Simulation summary

At the MACE-MPA-0 (machine-learned potential) level, Zn2Al5 in C2/m (+1.5% biaxial strain in the (001) plane) shows an energy relative to the unstrained cell of 1.829 meV/atom and a mean in-plane stress, positive in tension of 1.174 GPa. According to PBE+D3(BJ), the Mg-Cu compound MgCu2 in I4/mmm (under uniaxial strain of -1.5% in the [100] direction) (remark: doubtful) has an energy relative to the unstrained cell of -0.668 meV/atom.